Q: What does r2SCAN meta-GGA give for the (10-10) facet of trigonal Sr2CaO3 [P-3m1, No. 164] (slab thickness = 12.3 Å)?
A: The computed band gap is 1.3 eV.

Task: estimate the MACE-MPA-0 (machine-learned potential) result for Ga2Al3O8 [C2/m].
Answer: bulk modulus B 157 GPa

Task: estimate the HISS result for the (101) facet of tetragonal Ba3In2O4S2 [I4/mmm, No. 139] (slab thickness = 4.2 Å).
Answer: computed band gap 2.5 eV

Q: What does TM give for orthorhombic BaAu3Tl3 [Pmmn, No. 59]?
A: The DOS within ~0.4 eV of EF is 0.420 states/eV per atom.

Task: estimate the SCAN result for a neutral Tl vacancy in TlBr [Cmcm] (24-atom cell, Br-rich) (remark: doubtful: it includes the strain energy of another functional's geometry).
Answer: E_f 0.2 eV

Task: estimate the DFT (PBEsol) result for Cl substituting for C in tetragonal YC2 [I4/mmm] (1 in 16).
Answer: DOS within ~0.4 eV of EF 0.255 states/eV per atom

Task: estimate the r2SCAN meta-GGA result for the (110) surface of MnAu2Ga [Fm-3m] (8.9 Å film).
Answer: DOS within ~0.2 eV of EF 0.374 states/eV per atom, spin polarization near the Fermi level -30.42 % and max. atomic spin moment ms 4.479 Bohr magnetons

Q: What does BEEF-vdW give for a neutral iron-on-copper antisite in quadruple perovskite SrFe4Cu3O12 [Im-3, No. 204] (40-atom supercell)?
A: The DOS within ~0.4 eV of EF is 0.533 states/eV per atom, the spin polarization near the Fermi level is -28.80 %, the net spin magnetisation per cell is 25.71 Bohr magnetons and the max. atomic spin moment ms is 3.525 Bohr magnetons.

Q: What does r2SCAN meta-GGA give for normal spinel MgAl2O4?
A: The longitudinal sound velocity vl (polycrystalline) is 9.870 km/s, the vt (polycrystal) is 5.509 km/s and the θD from the mean sound velocity is 864.8 K.
Experiment gives it a longitudinal speed of sound of 9730 m/s, or 9.73 km/s (spinel, polycrystal), a transverse speed of sound of 5.471 km/s (spinel, single crystal, 298 K, Hill average from single-crystal elastic constants, ultrasonic pulse) and a Debye temperature of 887 K (spinel, from elastic constants).

Q: What does r2SCAN meta-GGA give for the (100) facet of tetragonal Y2HfRh2 [P4/mbm, No. 127] (slab thickness = 6.9 Å)?
A: The DOS within ~0.2 eV of EF is 1.019 states/eV per atom.

Task: estimate the r2SCAN meta-GGA result for hexagonal NbW3CN3 [P-6m2, No. 187].
Answer: unit-cell parameter a 5.801 angstrom and lattice parameter c 2.848 angstrom

Task: estimate the MACE-MPA-0 (machine-learned potential) result for tetragonal MnIr4 [I4/m, No. 87] (remark: not the ground state).
Answer: Hill shear modulus 181.8 GPa, Hill-averaged Young's modulus 460.0 GPa, elastic stiffness c11 550.8 GPa, elastic stiffness c12 221.7 GPa, elastic stiffness c13 229.0 GPa and elastic stiffness c33 481.4 GPa

Task: estimate the DFT (PBEsol) result for the (100) facet of tetragonal AgCl [P42/mnm, No. 136] (slab thickness = 14.1 Å).
Answer: specific surface energy 0.0 J m⁻²

Q: What does rVV10 give for the (110) facet of rocksalt SrS (slab thickness = 10.6 Å)?
A: The computed minimum direct band gap is 1.775 eV.
Measurements on bulk SrS (NaCl structure, Fm-3m) find a smallest direct gap of 4.83 eV (2 K, at X).

Task: estimate the SevenNet-0 (machine-learned potential) result for the (010) surface of Y6GeTe3Se2 [C2/m] (12.4 Å film).
Answer: specific surface energy 0.6 J m⁻²

Q: What does PET-MAD-S 1.6 (machine-learned potential) give for tetragonal RhPt5 [P4/mmm, No. 123]?
A: The min. optical phonon freq. at Γ (imag. as negative) is 41.60 cm-1.

Q: What does SCAN+rVV10 give for the (101) facet of tetragonal NbPd [P4/mmm, No. 123] (slab thickness = 11.5 Å)?
A: The E_vac − EF is 4.8 eV.

Q: What does optB88-vdW give for antimony incorporated on the arsenic sublattice in hexagonal SrRh6GeAs3 [P-6m2, No. 187] (substituted fraction x = 1/9) (remark: doubtful: it includes the strain energy of another functional's geometry)?
A: The substitutional energy is 0.4 eV.

Q: What does r2SCAN+D3(BJ) give for I substituting for Se (site 2 of 4) in 4Hc-TaSe2 [P63mc] (1 in 24)?
A: The substitutional energy is 0.2 eV.

Q: What does DFT (PBEsol) give for antimony incorporated on the molybdenum sublattice in hexagonal TiMoAlN [P63mc, No. 186] (substituted fraction x = 1/8)?
A: The DOS within ~0.4 eV of EF is 0.602 states/eV per atom.

Task: estimate the PBEsol+U result for a neutral hafnium-on-manganese antisite in rhombohedral MnIn2HfO6 [R3, No. 146] (40-atom supercell).
Answer: net spin magnetisation per cell 15 Bohr magnetons and max. atomic spin moment ms 4.655 Bohr magnetons

Task: estimate the HSE06 hybrid DFT result for MgV2HfO6 [R3].
Answer: computed ε(lowest unoccupied) − ε(highest occupied) 2.329 eV and max. atomic spin moment ms 1.667 Bohr magnetons

Task: estimate the TPSS result for trigonal ZrMo3S6Te2 [P3m1, No. 156].
Answer: DOS within ~0.4 eV of EF 0.219 states/eV per atom

Task: estimate the DFT (PBEsol) result for the (110) facet of monoclinic Pd8Au2Te [C2/m, No. 12] (slab thickness = 3.9 Å).
Answer: computed band gap 0.0 eV

Q: What does HSE06 hybrid DFT give for monoclinic Re3Cl8F [Cm, No. 8] (two solute atoms far from each other)?
A: The computed largest Eg near the Fermi energy is 1.511 eV and the computed ε(lowest unoccupied) − ε(highest occupied) is 1.511 eV.

Task: estimate the r2SCAN meta-GGA result for the (010) facet of monoclinic Ba6IrO2 [C2/m, No. 12] (slab thickness = 8.7 Å).
Answer: computed band gap 0.0 eV

Task: estimate the r2SCAN meta-GGA result for BaSrMg10Ni4 [C2/m].
Answer: mean separation ⟨d⟩ between barium and its 20 closest neighbors 3.751 angstrom and mean separation ⟨d⟩ between strontium and its 20 closest neighbors 3.737 angstrom

Task: estimate the r2SCAN meta-GGA result for bismuth incorporated on the copper sublattice in chalcopyrite CuBSe2 (substituted fraction x = 1/10).
Answer: unit-cell parameter a 5.439 angstrom, lattice parameter c 9.467 angstrom, mean dopant–neighbour distance over the 4 closest atoms 2.761 angstrom and lattice volume change on a per-atom basis 3.583 %

Q: What does OFR2 give for monoclinic Ca5LaN4 [C2/m, No. 12]?
A: The DOS within ~0.2 eV of EF is 0.245 states/eV per atom.

Task: estimate the PBEsol+SOC result for the (010) surface of Fe5NiAl6 [Cmmm] (6.0 Å film).
Answer: specific surface energy 2.4 J m⁻²

Task: estimate the MACE-MPA-0+D3(BJ) (machine-learned potential) result for the (100) facet of tetragonal CaAg2SnS4 [I-42m, No. 121] (slab thickness = 12.2 Å).
Answer: specific surface energy 0.8 J m⁻²

Task: estimate the HSE06 hybrid DFT result for hafnium incorporated on the titanium sublattice in Ti2InN MAX phase (substituted fraction x = 1/16) (remark: doubtful: the cell isn't fully relaxed).
Answer: DOS within ~0.4 eV of EF 0.386 states/eV per atom